MgPbZnSe₃ (P3m1, no. 156)
functional: BLYP
remark: doubtful: the cell is unstable against strain in DFT
elastic tensor component C11: 51.04 GPa
elastic tensor component C12: 27.96 GPa
elastic tensor component C13: 22.41 GPa
elastic tensor component C33: 61.03 GPa
elastic tensor component C44: -8.98 GPa

WNb (Fd-3m)
functional: PBEsol+DMFT
largest long-lived d-shell local moment in the paramagnetic state: 0.080 μ_B
largest unscreened (instantaneous) d-shell local moment: 1.711 μ_B
quasiparticle mass renormalisation: 1.051